Calculated properties

| compound | symmetry | theory | remark | result |
|---|---|---|---|---|
| CuGa5Te8 | C2 | r2SCAN+rVV10 and r2SCAN | signs depend on the cell's orientation | piezoelectric stress coefficient (e14) 0.03 C/m²; piezoelectric stress coefficient (e16) -0.01 C/m²; piezoelectric stress coefficient (e21) -0.07 C/m²; piezoelectric stress coefficient (e22) 0.01 C/m²; piezoelectric stress coefficient (e23) 0.06 C/m²; piezoelectric stress coefficient (e25) 0.01 C/m² |
| zinc gallium sulfide | P-42m | DFT-r2SCAN | signs depend on the cell's orientation | piezoelectric stress coefficient (e14) 0.14 C/m²; piezoelectric stress coefficient (e36) 0.12 C/m² |
| cobalt thiogallate | I-4 | r2SCAN and PBEsol+U | signs depend on the cell's orientation | piezoelectric stress coefficient (e14) 0.00 C/m²; piezoelectric stress coefficient (e15) 0.09 C/m²; piezoelectric stress coefficient (e31) 0.04 C/m²; piezoelectric stress coefficient (e36) -0.05 C/m² |
| BaAg2SiSeS3 | P1 | DFT-r2SCAN | signs depend on the cell's orientation | piezoelectric stress coefficient (e31) -0.20 C/m²; piezoelectric stress coefficient (e32) 0.13 C/m²; piezoelectric stress coefficient (e33) 0.10 C/m²; piezoelectric stress coefficient (e34) 0.02 C/m²; piezoelectric stress coefficient (e35) -0.02 C/m²; piezoelectric stress coefficient (e36) -0.09 C/m² |
| SnB2O3F2 | P31m | DFT-r2SCAN | signs depend on the cell's orientation | piezoelectric stress coefficient (e11) -0.08 C/m²; piezoelectric stress coefficient (e15) 0.69 C/m²; piezoelectric stress coefficient (e31) 0.86 C/m²; piezoelectric stress coefficient (e33) 1.29 C/m² |
| NbSeO5 | P1 | r2SCAN+rVV10 and r2SCAN | signs depend on the cell's orientation | piezoelectric stress coefficient (e11) 0.42 C/m²; piezoelectric stress coefficient (e12) 0.19 C/m²; piezoelectric stress coefficient (e13) 0.05 C/m²; piezoelectric stress coefficient (e14) -0.27 C/m²; piezoelectric stress coefficient (e15) 0.03 C/m²; piezoelectric stress coefficient (e16) 0.50 C/m² |
| barium zinc fluoride | Cmc2_1 | DFT-r2SCAN | signs depend on the cell's orientation | piezoelectric stress coefficient (e15) 0.06 C/m²; piezoelectric stress coefficient (e24) 0.47 C/m²; piezoelectric stress coefficient (e31) 0.00 C/m²; piezoelectric stress coefficient (e32) -0.27 C/m²; piezoelectric stress coefficient (e33) -0.68 C/m² |
| ZnNi2AsO6 | P1 | r2SCAN+U and HSE06 | signs depend on the cell's orientation | piezoelectric stress coefficient (e31) -0.77 C/m²; piezoelectric stress coefficient (e32) -0.76 C/m²; piezoelectric stress coefficient (e33) -0.41 C/m²; piezoelectric stress coefficient (e34) -0.21 C/m²; piezoelectric stress coefficient (e35) -0.03 C/m²; piezoelectric stress coefficient (e36) 0.00 C/m² |
| Y6MgSi2S14 | P3 | DFT-r2SCAN | signs depend on the cell's orientation | piezoelectric stress coefficient (e11) 0.00 C/m²; piezoelectric stress coefficient (e14) 0.06 C/m²; piezoelectric stress coefficient (e15) 0.24 C/m²; piezoelectric stress coefficient (e22) 0.01 C/m²; piezoelectric stress coefficient (e31) 0.45 C/m²; piezoelectric stress coefficient (e33) -1.81 C/m² |
| CAs2O5 | P1 | r2SCAN+rVV10 and r2SCAN | signs depend on the cell's orientation | piezoelectric stress coefficient (e21) 0.03 C/m²; piezoelectric stress coefficient (e22) 0.43 C/m²; piezoelectric stress coefficient (e23) -0.05 C/m²; piezoelectric stress coefficient (e24) -0.05 C/m²; piezoelectric stress coefficient (e25) -0.18 C/m²; piezoelectric stress coefficient (e26) -0.27 C/m² |
| MgGaVO4 | P4_122 | r2SCAN+U and HSE06 | signs depend on the cell's orientation | piezoelectric stress coefficient (e14) 0.01 C/m² |
| AuGaS2 | Cc | DFT-r2SCAN | signs depend on the cell's orientation | piezoelectric stress coefficient (e11) -0.38 C/m²; piezoelectric stress coefficient (e12) -0.24 C/m²; piezoelectric stress coefficient (e13) -0.11 C/m²; piezoelectric stress coefficient (e15) -0.17 C/m²; piezoelectric stress coefficient (e24) 0.00 C/m²; piezoelectric stress coefficient (e26) -0.16 C/m² |